Formula & System & Functional & Remark & Result \\
\hline
tetragonal (P42/nmc) ZrO2 with Ce on 18.8% of the cation sites & stress-free, one quasi-random Zr26Ce6O64 cell & PBEsol & - & shortest edge of the pseudocubic cell 5.136 Å; middle edge of the pseudocubic cell 5.138 Å; longest edge of the pseudocubic cell 5.213 Å \\
protolytic equilibrium [PO(OH)$_{3}$] ⇌ [PO$_{2}$(OH)$_{2}$]⁻ + H⁺ in aqueous medium & - & PBE0-D3(BJ)/SMD//B3LYP-D4 with no outer waters and a literature proton hydration energy & the same calculation in ωB97M-V/SMD missed its lab check; the method's mean absolute error on like measurements is 4.1 log units & pKa at 25 °C 2.0 \\
(101)-oriented α-cristobalite SiO$_{2}$ with a single-silanol surface concentration of 4.9 × 10¹⁴ cm⁻² & Ti atom (bonded to 4 I, and to O of the surface) of intact adsorbed TiI4, coverage 0.61 per nm² & r²SCAN on r²SCAN+rVV10 geometries & - & Bader charge of Ti (ground state) 1.72 e; Bader charge of Ti (with the core hole, counting its charge) 1.39 e; adsorbate's gain of Bader electrons with the core hole (which overstates the charge transfer) 0.10 \\
CO adspecies on the Si termination of NiSi$_{2}$(111) & - & rev-vdW-DF2 & this method missed its lab check on binding energies & harmonic free energy of adsorption at 10 Pa (200 °C) 0.84 eV; harmonic free energy of adsorption at 10 Pa (300 °C) 1.06 eV; harmonic free energy of adsorption at 10 Pa (400 °C) 1.28 eV \\
mixed H/Cl-terminated Si(110), made from the one-H-per-top-Si-atom surface by replacing 0.8 H per nm² with Cl & 1.25 nm² cell & r²SCAN+rVV10 & this method missed its lab check on level shifts & shift of the vacuum level from the unmodified surface (against the potential deep in the slab) 0.17 eV \\
amorphous carbon hydrogenated to 36 at.% H (model composition C$_{96}$H$_{54}$) & one NO molecule, at one cell's bottleneck, in a ring of 21 C atoms, centred 1.29 Å from the nearest atom of the undisturbed glass, closest contact O to H 2.07 Å, at the transition state & r²SCAN+rVV10 & the glass is a bond-switching model; the search can miss sites where the gas takes an electron or reacts & harmonic wavenumber of the guest with the glass held still (highest mode) 1800 cm-1; harmonic wavenumber of the guest with the glass held still (2nd highest mode) 320 cm-1; harmonic wavenumber of the guest with the glass held still (3rd highest mode) 230 cm-1; harmonic wavenumber of the guest with the glass held still (4th highest mode) 160 cm-1; harmonic wavenumber of the guest with the glass held still (5th highest mode) 110 cm-1 \\
a-SiCN:H with 21 at.% H (modeled as Si$_{46}$N$_{32}$C$_{26}$H$_{28}$) & one CH4 molecule, at one cell's lowest site, centred 2.46 Å from the nearest atom of the undisturbed glass, closest contact H to H 2.21 Å & rev-vdW-DF2 on r²SCAN+rVV10 geometries & not checked against measurements; the glass is a bond-switching model; for the intact gas, which may also react with the glass & solution energy (from the free gas, negative if bound) -0.39 eV \\
surface reaction SiN(CH$_{3}$)$_{2}$* → N(CH$_{3}$)$_{2}$* + Si* on the Si-terminated NbSi$_{2}$(10$\bar{1}$2) surface & - & rev-vdW-DF2 & not checked against measurements & reaction energy (each species adsorbed separately) -0.16 eV \\